## rhodium aluminide [R-3m, no. 166]
DFT (PBEsol) results
elastic constant C33: 373.7 GPa
elastic constant C44: 107.6 GPa
Poisson's ratio (Hill average): 0.276
longitudinal speed of sound in a polycrystal: 6.652 km/s
transverse speed of sound in a polycrystal: 3.700 km/s
elastic Debye temperature: 520.0 K

## oxygen [P42/mnm, no. 136], pressurized to 3 GPa
rVV10 results
remark: without LO-TO splitting
top optical phonon: 1542 cm-1

## intermetallic Pd5Hg [Cmmm, no. 65]
hybrid DFT (HSE06) results
volume: 15.7 Å³/atom

## intermetallic Ti2Co3Cu [R-3m, no. 166]
SevenNet-l3i5 (machine-learned potential) results
volume: 12.7 Å³/atom

## La4AlGa3 [Cm]
DFT (r2SCAN) results
lattice constant a: 9.254 Å
lattice constant b: 8.537 Å
lattice constant c: 6.221 Å
density: 5.769 g/cm³
mean distance to the nearest neighbour: 2.934 Å
β of the conventional cell: 112.0 °

## tantalum niobium carbide TaNb3C4 [Pm-3m, no. 221]
SevenNet-0 (machine-learned potential) results
shear modulus (Hill average): 135.8 GPa
Young's modulus (Hill average): 354.5 GPa
elastic constant C11: 605.9 GPa
elastic constant C12: 151.9 GPa
elastic constant C44: 95.01 GPa
Poisson's ratio (Hill average): 0.305

## intermetallic Pd4AgAl5 [P4/mmm, no. 123]
DFT (r2SCAN) results
density: 7.619 g/cm³
mean distance to the nearest neighbour: 2.640 Å
lattice constant a: 3.090 Å
lattice constant c: 15.26 Å
mean distance from the Pd site to its 8 nearest neighbours: 2.641 Å

## intermetallic TiTa2Ir [P42/mmc, no. 131]
LAK results
computed band gap: 0.00 eV

## GaAl3As2PSb [Pm, no. 6], (001) in-plane biaxial strain of +1%, no out-of-plane cell relaxation
DFT (r2SCAN) results
lowest optical phonon at the zone centre (negative if imaginary): 60.91 cm⁻¹

## strontium iridium silicide SrIrSi [P4/nmm, no. 129]
DFT (LDA) results
remark: doubtful: it relaxed to a cell whose proportions differ from the given one's by over 8%
volume: 22.1 Å³/atom

## rhombohedral potassium niobate [R3m, no. 160], +3% [11-20] uniaxial strain
DFT (PBEsol) results
computed band gap: 2.08 eV

## gadolinium pyrosilicate [C2/m, no. 12], biaxially strained by +0.75% in the (100) plane
hybrid DFT (HSE06) results
remark: without LO-TO splitting
top optical phonon: 1074 cm-1